DFT results

* C14 TiCr2(10-10) slab, film thickness 12.5 Å: SevenNet-l3i5 (machine-learned potential) surface energy 2.13 J m-2
* Sr2ScZrO6(010) slab in P2_1/c, no. 14, film thickness 5.8 Å: HISS (remark: doubtful: it includes the strain energy of another functional's geometry) surface energy 1.12 J m-2
* Ti6C5, (110)-cut slab, thickness: approx. 9 Å: hybrid DFT (HSE06) calculated VBM–CBM gap 0.00 eV
* Al4PAs3 in Pm, no. 6, neutral point defect As_i, 32 atoms per supercell, pure elements as reference: MS2 (remark: doubtful: it includes the strain energy of another functional's geometry) ΔEf 3.05 eV
* ZrMnP in Pnma, no. 62, point defect Hf_Zr, with 12.5% hafnium: DFT-PBEsol mean density of states in a window of roughly ±0.4 eV centred on EF 0.543 states/eV per atom, spin polarisation of the electronic states near the Fermi level -22.30 %, total magnetic moment per cell 14.87 Bohr magnetons, highest spin moment of any atom 1.883 Bohr magnetons
* Hf2TaNbGe2 in Immm, no. 71, point defect Sc_Hf, 1-in-10 replacement: DFT (r2SCAN) mean density of states in a window of roughly ±0.4 eV centred on EF 0.495 states/eV per atom
* α-MgCl2: rSCAN (remark: doubtful: it includes the strain energy of another functional's geometry) heat of formation -2.17 eV/atom; vs measured: formation enthalpy = -641.1 kJ/mol (C19, 298 K)
* ZrAu2Al in Fm-3m, no. 225, point defect Nb_Zr, 1-in-8 replacement: DFT (r2SCAN) substitution energy E_sub 1.99 eV
* TiIrAu in C2/m, no. 12: hybrid DFT (HSE06) mean density of states in a window of roughly ±0.4 eV centred on EF 0.400 states/eV per atom
* Cs2InCl5 in I4mm, no. 107, point defect Tl_In, 1-in-4 replacement: AK13 calculated max. energy gap near EF 3.183 eV, calculated energy gap between occupied and unoccupied states 3.183 eV
* In2Al3As3Sb2 in Imm2, neutral As vacancy (site 1 of 3), 50-atom cell, from the pure elements: SOGGA11 ΔEf 1.56 eV
* SrLaTeSe(11-20) slab in R3m, no. 160, film thickness 4.4 Å: DFT-PBEsol electron work function 2.53 eV